DFT results

We ran DFT (LDA) on GaScN$_{2}$ (R$\bar{3}$m) and found that its theoretical band gap is 1.4 eV. When Sn$_{2}$CGe (R3m) is calculated with DFT (PBE), the density of states within about 0.2 eV of the Fermi level is 0.192 states/eV per atom and the mean Fermi velocity is 4.319 10⁵ m/s. We ran PBEsol+D3 on Mg5ZnO6 (C2/m) and found that its theoretical smallest direct gap is 3.906 eV. When FeVAs2 (No. 164) is calculated with PET-OMat-S (machine-learned potential), the shear modulus (Hill average) is 55.31 GPa, the Young's modulus (Hill average) is 144.8 GPa, the elastic constant C11 is 155.7 GPa, the elastic constant C12 is 91.36 GPa, the elastic constant C13 is 122.9 GPa and the elastic constant C33 is 181.0 GPa. When Fe$_{2}$SrGeO$_{6}$ (P4/mmm) (at 2 GPa) is calculated with revPBE, the density of states within about 0.2 eV of the Fermi level is 0.214 states/eV per atom, the spin polarisation near the Fermi level is -29.72 % and the largest spin moment on one atom is 2.697 μB. We ran DFT (PBEsol) on Al$_{2}$ScYO$_{6}$ (P$\bar{3}$m1) (+2.4% biaxial strain in the (10-10) plane) and found that its theoretical smallest direct gap is 3.973 eV. When HgCd$_{2}$SeTe$_{2}$ (P3m1) (-0.75% biaxial strain in the (0001) plane) is calculated with DFT (r2SCAN), the volume is 33 Å³/atom. We ran DFT (LDA) on RhCo (P-6m2) (+1% biaxial strain in the (0001) plane) (remark: doubtful) and found that its energy relative to the unstrained cell is 3.888 meV/atom and its mean in-plane stress, positive in tension is 5.161 GPa.